DFT results

4H-SiC in P63mc, no. 186, Ir replacing Si (IrSi), 4H polytype, hexagonal (h) Si site, charge +1, no free-carrier scattering, 1e20 defects/cm³ by HSE06 (partly with r2SCAN force constants) + T-matrix and Boltzmann transport (remark: the same calculation in r2SCAN missed its lab check on dopants that give free carriers; the defect's scattering is probably a little low; from a small supercell, whose images affect the defect strongly) => lattice thermal conductivity perpendicular to the c axis at 300 K 151 W/m·K, lattice thermal conductivity along the c axis at 300 K 132 W/m·K
wurtzite AlN in P63mc, no. 186, Sb replacing Al (SbAl), charge +2, no free-carrier scattering, 1e20 defects/cm³, averaged over directions by r2SCAN + T-matrix and Boltzmann transport (remark: this method missed its lab check on dopants that give free carriers; the defect's scattering is probably a little low) => lattice thermal conductivity κ_L at 300 K for a boundary mean free path of 20 nm 28.0 W/m·K, lattice thermal conductivity κ_L at 300 K for a boundary mean free path of 100 nm 55.3 W/m·K, lattice thermal conductivity κ_L at 300 K for a boundary mean free path of 1000 nm 83.7 W/m·K